DFT results

HSE06 predicts that Li$_{2}$ErBiTe$_{4}$ in R-3m (remark: 4f levels left out) has a calculated energy band gap of 1.55 eV.

r²SCAN predicts that Mn$_{3}$O(CN$_{2}$)$_{2}$ in R-3m has a calculated energy band gap of 1.81 eV.